DFT results

* NdN in Fm-3m: DFT (r2SCAN) mean Bader effective charge Q_B of Nd 1.84 e, mean Bader effective charge Q_B of N -1.84 e
* LaSc3Ag4 in P4/mmm: DFT (r2SCAN) ε_2 at 3 eV excluding the intraband (Drude) term 9.3, ε_2 at 5 eV excluding the intraband (Drude) term 5.5
* C34H30N2NiO12 in P-1: r2SCAN+rVV10 bulk modulus K 24 GPa
* Mg2NiRh in Fm-3m: DFT (r2SCAN) (remark: metallic, and in good metals electrons carry most of the heat) B/G 1.89, longitudinal acoustic velocity 5.63 km/s, shear sound velocity 3.14 km/s, Debye-averaged speed of sound 3.49 km/s, Debye temperature θ_D 430 K, minimum lattice contribution to the thermal conductivity 1.1 W m-1 K-1
* BaHf2N3 in Immm: DFT (r2SCAN) g(E_F) 0.26 per eV per atom
* Fe2Pd(P2O7)2 in P21/c: r2SCAN+U volume per atom 13.2 Å3/atom
* Tm4(Te4O10)(SO4)4 in P-1: DFT (r2SCAN) (remark: 4f levels left out) energy above hull (E_hull) 0.0 meV per atom, theoretical density 5.16 g/cc, formation energy with SOC -2.120 eV per atom
* NpOs2 in Fd-3m: DFT (r2SCAN) orbital-resolved DOS at E_F for Np 6d (eV⁻¹ per Np atom) 0.33, orbital-resolved DOS at E_F for Np 5f (eV⁻¹ per Np atom) 1.14, orbital-resolved DOS at E_F for Os 5d (eV⁻¹ per Os atom) 0.78
* Sr2Ag3Ga in Fmmm: DFT (r2SCAN) mean Sr Bader volume 20.6 Å³, mean Ag Bader volume 30.1 Å³, mean Ga Bader volume 27.4 Å³
* NbCrB2 in Amm2: DFT (r2SCAN) magnetization M 0.00 μB/atom
* BaRh2Zn3 in Cmcm: DFT (r2SCAN) L* value 81, a* coordinate in CIELAB color space -1, CIELAB b* 8, CIE 1976 a,b chroma 8
* Hf2MoCr3 in R-3m: DFT (r2SCAN) Mo-projected spin moment magnitude from a calculation with spin-orbit coupling 0.16 μB